Simulation summary

tetragonal InMgCa in P4/nmm, #129; DFT-r2SCAN; electrons per atom (filled shells, In 5s) 1.6; band centre from the Fermi level (filled shells, In 5s) -5.37 eV; electrons per atom (filled shells, In 5p) 3.6; band centre from the Fermi level (filled shells, In 5p) -1.47 eV
monoclinic Pd2NiF8 in C2/m, #12; r²SCAN+U; electrons per atom (filled shells, Ni 3d) 8.1; band centre from the valence band top (filled shells, Ni 3d) -1.91 eV; electrons per atom (filled shells, Pd 4d) 7.9; band centre from the valence band top (filled shells, Pd 4d) -2.49 eV; electrons per atom (filled shells, F 2p) 5.6; band centre from the valence band top (filled shells, F 2p) -3.30 eV
trigonal PuKCsF6 in P-31c, #163; r²SCAN+U; electrons per atom (filled shells, Pu 5f) 4.6; band centre from the valence band top (filled shells, Pu 5f) -1.15 eV; electrons per atom (filled shells, F 2p) 5.6; band centre from the valence band top (filled shells, F 2p) -2.95 eV
tetragonal Al2Pt3Ta in P4/mmm, #123; DFT-r2SCAN; electrons per atom (filled shells, Ta 5d) 4.0; band centre from the Fermi level (filled shells, Ta 5d) -2.82 eV; electrons per atom (filled shells, Pt 5d) 9.0; band centre from the Fermi level (filled shells, Pt 5d) -4.67 eV; electrons per atom (filled shells, Al 3p) 2.3; band centre from the Fermi level (filled shells, Al 3p) -5.44 eV